transition-state theory on optB88-vdW//r2SCAN+rVV10 gives the reaction [C5H7O2]* + Mo(MeCp)(CO)2(NO) → [C5H7O2]Mo(MeCp)(CO)(NO)* + CO (Mo(MeCp)(CO)2(NO) = dicarbonyl(methylcyclopentadienyl)(nitrosyl)molybdenum) at a full inhibitor layer of acetylacetone (enol) (bound by Hacac + NH2* → C5H7O2* + NH3; 3.4 per nm²) on amorphous Si3N4 film surface with NH2 and NH site densities of 4.3 and 4.3 nm⁻², respectively (surface cell area 1.16 nm², p = 10 Pa) (remark: not checked against measurements; from a constrained structure, not a true saddle; its edge-sharing tetrahedra may be unusually reactive; one patch of a glass that a learned potential made; the slab has a lower form; with estimated vibrations) a log10 of net reaction events per site per second at 150 °C, disregarding competing reactions of -12.0, a log10 of net reaction events per site per second at 250 °C, disregarding competing reactions of -10.0 and a log10 of net reaction events per site per second at 350 °C, disregarding competing reactions of -8.7.
transition-state theory on rev-vdW-DF2//r2SCAN+rVV10 gives the reaction [C6H6N]* + WF6 → F* + [C6H6N]WF5 at a full inhibitor layer of aniline (bound by aniline + OH* → C6H6N* + H2O; 4.5 per nm²) on amorphous Al2O3 film surface with an areal OH density of 7.2/nm² (surface cell area 1.11 nm², p = 10 Pa) (remark: not checked against measurements; from a constrained structure, not a true saddle; one patch of a glass that a learned potential made; the slab has a lower form; the top may be a constrained point on the way into the layer; with estimated vibrations) a log10 of net reaction events per site per second at 250 °C, disregarding competing reactions of -17.5, a log10 of net reaction events per site per second at 400 °C, disregarding competing reactions of -13.8 and a log10 of net reaction events per site per second at 550 °C, disregarding competing reactions of -11.3.
transition-state theory on r2SCAN+rVV10 gives the reaction O-[C4H12NSi]* + Ru(EtCp)2 → O-Ru(EtCp)* + [C4H12NSi]EtCp (Ru(EtCp)2 = bis(ethylcyclopentadienyl)ruthenium) at a full inhibitor layer of bis(dimethylamino)dimethylsilane (bound by SiMe2(NMe2)2 + H* → SiC4H12N* + C2H7N; 3.1 per nm²), less one molecule per cell, on amorphous Ta2O5 film surface with an areal OH density of 4.7/nm² (surface cell area 1.27 nm², p = 10 Pa) (remark: not checked against measurements; from a constrained structure, not a true saddle; one patch of a glass that a learned potential made; the final products' energy is unknown; the slab has a lower form; with estimated vibrations) a log10 of net reaction events per site per second at 150 °C, disregarding competing reactions of -53.3, a log10 of net reaction events per site per second at 250 °C, disregarding competing reactions of -43.6 and a log10 of net reaction events per site per second at 350 °C, disregarding competing reactions of -37.0.
transition-state theory on rev-vdW-DF2//r2SCAN+rVV10 predicts that the reaction MoCl5 → MoCl4* + Cl* at a full inhibitor layer of benzaldehyde (bound by benzaldehyde → C7H5O* + ½ H2; 2.0 per nm²), less one molecule per cell, on bare W(110) (1.48 nm² cell, gas at 10 Pa) (remark: not checked against measurements; its electronic state is in doubt; the product can fall back, so it assumes a further step that takes 1 s; with estimated vibrations) has a log10 of net reaction events per site per second at 250 °C, disregarding competing reactions of 0.1, a log10 of net reaction events per site per second at 400 °C, disregarding competing reactions of 0.3 and a log10 of net reaction events per site per second at 550 °C, disregarding competing reactions of 0.4.
transition-state theory on optB88-vdW//r2SCAN+rVV10 gives the reaction O-H* + HfCl4 → O-HfCl3* + HCl at a full inhibitor layer of acetylacetone (enol) (bound by Hacac + OH* → C5H7O2* + H2O; 2.0 per nm²), less one molecule per cell, on amorphous TiO2 film surface with an areal OH density of 4.1/nm² (surface cell area 1.46 nm², p = 10 Pa) (remark: not checked against measurements; one patch of a glass that a learned potential made; with estimated vibrations) a log10 of net reaction events per site per second at 150 °C, disregarding competing reactions of 3.8, a log10 of net reaction events per site per second at 250 °C, disregarding competing reactions of 4.1 and a log10 of net reaction events per site per second at 350 °C, disregarding competing reactions of 4.1.
transition-state theory on rev-vdW-DF2//r2SCAN+rVV10 predicts that the reaction [C5H4N]* + MoO2Cl2 → Cl* + [C5H4N]MoO2Cl* at a full inhibitor layer of pyridine (bound by pyridine → C5H4N* + ½ H2; 4.7 per nm²) on clean (111) surface of copper (surface cell area 1.48 nm², p = 10 Pa) (remark: not checked against measurements; from a constrained structure, not a true saddle; the adsorbed precursor is ionized, so this holds only at about one per cell; the product can fall back, so it assumes a further step that takes 1 s; with estimated vibrations) has a log10 of net reaction events per site per second at 250 °C, disregarding competing reactions of -19.0, a log10 of net reaction events per site per second at 400 °C, disregarding competing reactions of -17.6 and a log10 of net reaction events per site per second at 550 °C, disregarding competing reactions of -16.7.
transition-state theory on optB88-vdW//r2SCAN+rVV10 gives the reaction O-H* + Ru(cymene)(chd) → O-Ru(chd)(cymene·H)* (Ru(cymene)(chd) = (1,3-cyclohexadiene)(p-cymene)ruthenium) at a full inhibitor layer of bis(dimethylamino)dimethylsilane (bound by SiMe2(NMe2)2 + H* → SiC4H12N* + C2H7N; 2.1 per nm²) on amorphous SiO2 film surface with an areal OH density of 4.1/nm² (surface cell area 1.45 nm², p = 10 Pa) (remark: not checked against measurements; from a constrained structure, not a true saddle; one patch of a glass that a learned potential made; the product can fall back, so it assumes a further step that takes 1 s; the slab has a lower form; with estimated vibrations) a log10 of net reaction events per site per second at 150 °C, disregarding competing reactions of -24.5, a log10 of net reaction events per site per second at 250 °C, disregarding competing reactions of -22.9 and a log10 of net reaction events per site per second at 350 °C, disregarding competing reactions of -21.9.
transition-state theory on rev-vdW-DF2//r2SCAN+rVV10 predicts that the reaction O-H* + MoO2Cl2 → O-MoO2Cl* + HCl at a full inhibitor layer of aniline (bound by aniline + OH* → C6H6N* + H2O; 4.2 per nm²), less one molecule per cell, on amorphous HfO2 with 6.7 OH per nm² (1.19 nm² cell, gas at 10 Pa) (remark: not checked against measurements; a higher saddle may lie on the way; one patch of a glass that a learned potential made; with estimated vibrations) has a log10 of net reaction events per site per second at 250 °C, disregarding competing reactions of -2.5, a log10 of net reaction events per site per second at 400 °C, disregarding competing reactions of -2.2 and a log10 of net reaction events per site per second at 550 °C, disregarding competing reactions of -2.0.
transition-state theory on optB88-vdW//r2SCAN+rVV10 predicts that the reaction BuSH → SBu* + H* (by S-H scission, with the H going to the surface's N; BuSH = butanethiol) on pristine TiN(100) (surface cell area 1.16 nm², p = 10 Pa) (remark: r2SCAN+rVV10 missed its lab check on sticking probabilities; the product can fall back, so it assumes a further step that takes 1 s; with estimated vibrations) has a log10 of net reaction events per site per second at 150 °C, disregarding competing reactions of -2.1, a log10 of net reaction events per site per second at 250 °C, disregarding competing reactions of -4.3, a log10 of net reaction events per site per second at 350 °C, disregarding competing reactions of -5.7 and a log10 of net reaction events per site per second at 450 °C, disregarding competing reactions of -6.8.
transition-state theory on HSE06-D3(BJ)//r2SCAN+rVV10 predicts that the reaction O-H* + AlMe3 → O-AlMe2* + CH4 (AlMe3 = trimethylaluminium) on Cu2O(100) with 5.6 bridging OH per nm² (a model of copper's native oxide) (1.43 nm² cell, gas at 10 Pa) (remark: r2SCAN+rVV10 missed its lab check on sticking probabilities) has a log10 of net reaction events per site per second at 150 °C, disregarding competing reactions of 4.5, a log10 of net reaction events per site per second at 250 °C, disregarding competing reactions of 4.4, a log10 of net reaction events per site per second at 350 °C, disregarding competing reactions of 4.4 and a log10 of net reaction events per site per second at 450 °C, disregarding competing reactions of 4.4.
transition-state theory on rev-vdW-DF2//r2SCAN+rVV10 predicts that the reaction HfI4 → HfI3* + I* at a full inhibitor layer of aniline (bound by aniline → C6H6N* + ½ H2; 1.9 per nm²) on bare Ru(0001) (1.57 nm² cell, gas at 10 Pa) (remark: not checked against measurements; an unconfirmed saddle; the inhibitors move aside, over an unknown barrier; with estimated vibrations) has a log10 of net reaction events per site per second at 150 °C, disregarding competing reactions of 4.0, a log10 of net reaction events per site per second at 250 °C, disregarding competing reactions of 3.9 and a log10 of net reaction events per site per second at 350 °C, disregarding competing reactions of 3.9.
transition-state theory on r2SCAN+rVV10 predicts that the reaction AlMe2(OiPr) → AlMe2* + OiPr* (AlMe2(OiPr) = isopropoxodimethylaluminium) on clean (110) surface of molybdenum (surface cell area 1.12 nm², p = 10 Pa) (remark: this method missed its lab check on sticking probabilities; a lower path may exist; other bonds change too; the product can fall back, so it assumes a further step that takes 1 s; with estimated vibrations) has a log10 of net reaction events per site per second at 150 °C, disregarding competing reactions of -0.1, a log10 of net reaction events per site per second at 250 °C, disregarding competing reactions of -0.1, a log10 of net reaction events per site per second at 350 °C, disregarding competing reactions of -0.1 and a log10 of net reaction events per site per second at 450 °C, disregarding competing reactions of 0.0.
transition-state theory on r2SCAN+rVV10 gives the reaction C5H14NSi* + H2O → SiMe3(NMe2) + OH* at a full inhibitor layer of (dimethylamino)trimethylsilane (bound by SiMe3(NMe2) → SiC5H14N* + ½ H2; 1.8 per nm²) on clean (111) surface of platinum (surface cell area 1.67 nm², p = 10 Pa) (remark: this method missed its lab check on layers' densities and losses; the loss may only thin the layer) a log10 of net reaction events per site per second at 150 °C, disregarding competing reactions of -11.7, a log10 of net reaction events per site per second at 250 °C, disregarding competing reactions of -8.8, a log10 of net reaction events per site per second at 350 °C, disregarding competing reactions of -7.2 and a log10 of net reaction events per site per second at 450 °C, disregarding competing reactions of -6.1.
transition-state theory on HSE06-D3(BJ)//r2SCAN+rVV10 gives the reaction O-H* + MoCp2H2 → O-MoH(C5H5)2* + H2 (MoCp2H2 = bis(cyclopentadienyl)dihydridomolybdenum) on native oxide of tungsten, modeled as amorphous WO3 with 4.1 OH per nm² (surface cell area 1.46 nm², p = 10 Pa) (remark: r2SCAN+rVV10 missed its lab check on sticking probabilities; an upper limit; from a constrained structure, not a true saddle; its electronic state is in doubt; one patch of a glass that a learned potential made; with estimated vibrations) a log10 of net reaction events per site per second at 150 °C, disregarding competing reactions of -19.3, a log10 of net reaction events per site per second at 250 °C, disregarding competing reactions of -14.8, a log10 of net reaction events per site per second at 350 °C, disregarding competing reactions of -12.6 and a log10 of net reaction events per site per second at 450 °C, disregarding competing reactions of -11.0.
transition-state theory on optB88-vdW//r2SCAN+rVV10 predicts that the reaction MoCl5 → MoCl4* + Cl* at a full inhibitor layer of (dimethylamino)trimethylsilane (bound by SiMe3(NMe2) → SiC5H14N* + ½ H2; 0.9 per nm²) on clean NiSi(010) (Pnma setting, b the shortest axis) (surface cell area 1.13 nm², p = 10 Pa) (remark: not checked against measurements; an unconfirmed saddle; other bonds change too; the slab has a lower form; with estimated vibrations) has a log10 of net reaction events per site per second at 250 °C, disregarding competing reactions of 4.1, a log10 of net reaction events per site per second at 400 °C, disregarding competing reactions of 4.1 and a log10 of net reaction events per site per second at 550 °C, disregarding competing reactions of 4.0.
transition-state theory on HSE06-D3(BJ)//r2SCAN+rVV10 gives the reaction N-H* + MoO2(acac)2 → N-MoO(OH)(acac)2* (MoO2(acac)2 = bis(acetylacetonato)dioxomolybdenum) on AlN(0001) with θ(NH2) = 0.75 and θ(NH3) = 0.25 per top-layer Al atom (surface cell area 1.00 nm², p = 10 Pa) (remark: r2SCAN+rVV10 missed its lab check on sticking probabilities; a higher saddle may lie on the way; crowded by its periodic images; other bonds change too; the polar slab has an unscreened field; the product can fall back, so it assumes a further step that takes 1 s; with estimated vibrations) a log10 of net reaction events per site per second at 150 °C, disregarding competing reactions of -8.0, a log10 of net reaction events per site per second at 250 °C, disregarding competing reactions of -9.8, a log10 of net reaction events per site per second at 350 °C, disregarding competing reactions of -11.0 and a log10 of net reaction events per site per second at 450 °C, disregarding competing reactions of -11.8.